DFT results

We ran ωB97M-V//ωB97X-D3(BJ) on the gas-phase dissociative ionization e⁻ + B(OiPr) → B⁺ + OiPr + 2 e⁻ (remark: not checked against measurements) and found that its thermochemical threshold at 0 K is 14.65 eV.

We ran CCSD(T)//ωB97X-D3(BJ) on the gas-phase ion-pair formation e⁻ + GaMe2(NSi2H6) → GaMe2⁺ + NSi2H6⁻ + e⁻ (remark: not checked against measurements) and found that its thermochemical threshold at 0 K is 7.38 eV.

We ran PBE0-D3(BJ)//ωB97X-D3(BJ) on the gas-phase dissociative electron attachment e⁻ + MoCl4(NEt2) → MoCl4⁻ + NEt2 (remark: not checked against measurements) and found that its thermochemical threshold at 0 K is -0.89 eV.

When the gas-phase dissociative ionization e⁻ + COS → CS + O⁺ + 2 e⁻ is calculated with PBE0-D3(BJ)//ωB97X-D3(BJ) (remark: not checked against measurements), the thermochemical threshold at 0 K is 21.04 eV.

When the gas-phase dissociative electron attachment e⁻ + Rh(acac)(C4H6) → Rh(C4H6)⁻ + acac (acac: acetylacetonato, ligand: butadiene) is calculated with B2GP-PLYP-D3(BJ)//ωB97X-D3(BJ) (remark: not checked against measurements; a ground state's spin is unsure), the thermochemical threshold at 0 K is 3.88 eV.

When the gas-phase dissociative ionization e⁻ + HfCp2Me2 → HfCpMe2 + Cp⁺ + 2 e⁻ is calculated with ωB97M-V//ωB97X-D3(BJ) (remark: not checked against measurements), the thermochemical threshold at 0 K is 12.85 eV.

When the gas-phase ion-pair formation e⁻ + dmap → (CH3)2NCH2CHO⁺ + CH3⁻ + e⁻ (parent molecule: 1-dimethylamino-2-propoxyl radical) is calculated with r²SCAN-D4//ωB97X-D3(BJ) (remark: not checked against measurements), the thermochemical threshold at 0 K is 8.27 eV.

We ran B2GP-PLYP-D3(BJ)//ωB97X-D3(BJ) on the gas-phase dissociative electron attachment e⁻ + SiH(NMe2)3 → Si(NMe2)3⁻ + H (remark: not checked against measurements) and found that its thermochemical threshold at 0 K is 2.99 eV.

When the gas-phase dissociative electron attachment e⁻ + Nb(OEt)2 → Nb(OEt)⁻ + OEt is calculated with r²SCAN-D4//ωB97X-D3(BJ) (remark: not checked against measurements; a structure keeps a stray imaginary mode), the thermochemical threshold at 0 K is 4.44 eV.

When the gas-phase ion-pair formation e⁻ + HfCp(OH) → HfCp⁺ + OH⁻ + e⁻ is calculated with PBE0-D3(BJ)//ωB97X-D3(BJ) (remark: not checked against measurements; a ground state's spin is unsure), the thermochemical threshold at 0 K is 9.94 eV.

We ran ωB97M-V//ωB97X-D3(BJ) on the gas-phase dissociative ionization e⁻ + MoCl3(OEt) → MoCl2(OEt) + Cl⁺ + 2 e⁻ (remark: not checked against measurements) and found that its thermochemical threshold at 0 K is 16.30 eV.

When the gas-phase dissociative ionization e⁻ + SiCpMe2 → SiMe2⁺ + Cp + 2 e⁻ is calculated with B2GP-PLYP-D3(BJ)//ωB97X-D3(BJ) (remark: not checked against measurements), the thermochemical threshold at 0 K is 9.74 eV.

We ran ωB97M-V//ωB97X-D3(BJ) on the polar dissociation of an isolated VOCl molecule to VCl⁺ and O⁻ by electron impact (remark: not checked against measurements; unsure, as CCSD(T) disagrees) and found that its thermochemical threshold at 0 K is 12.23 eV.

When dissociative electron attachment to gas-phase TaCl₂(OH) yielding Cl⁻ and TaCl(OH) is calculated with CCSD(T)//ωB97X-D3(BJ) (remark: not checked against measurements; a ground state's spin is unsure), the thermochemical threshold at 0 K is 1.36 eV.

When the gas-phase dissociative ionization e⁻ + C2Cl4 → CCl2CCl⁺ + Cl + 2 e⁻ (parent molecule: tetrachloroethylene) is calculated with ωB97M-V//ωB97X-D3(BJ), the thermochemical threshold at 0 K is 12.53 eV.

When the polar dissociation of an isolated TaH₂Cl molecule to TaH₂⁺ and Cl⁻ by electron impact is calculated with PBE0-D3(BJ)//ωB97X-D3(BJ) (remark: not checked against measurements), the thermochemical threshold at 0 K is 9.13 eV.